Calculated properties

SrGdCuTe2Se [Cmcm, no. 63] was studied in r2SCAN+rVV10, where its magnetization M equals 0.00 μB/atom.
RhCu6Au2 [P6/mmm, no. 191] was studied in r2SCAN meta-GGA, where its worst-axis resistivity scaling figure of merit ρ0 × λ equals 16.7 ×10⁻¹⁶ Ω m².
KCdIrCl6 [P312] was studied in r2SCAN+rVV10, where its average Bader charge of K equals 0.87 e, its average Bader charge of Cd equals 1.20 e, its average Bader charge of Ir equals 1.08 e and its average Bader charge of Cl equals -0.53 e.
Within r2SCAN meta-GGA, Y2Al3Ge2 [C2/m] is found to have a CIELAB lightness of 80, an a* of 0.00, a CIELAB b* of -2 and a metric chroma C*ab of 2.
Within r2SCAN meta-GGA, Ba3Pd20O40 [Cm] is found to have an electronic DOS at the Fermi energy of 0.29 per eV per atom.
Ba2La4Bi3N2 [I4/mmm, no. 139] was studied in r2SCAN+rVV10, where its ΔEf equals -1.31 eV/atom.
Ag2GaBi [R-3m, no. 166] was studied in r2SCAN meta-GGA, where its worst-axis resistivity scaling figure of merit ρ0 × λ equals 11.7 ×10⁻¹⁶ Ω m².
CaPdIn2 [Cmcm, no. 63] was studied in r2SCAN meta-GGA, where its bulk elastic modulus equals 67 GPa.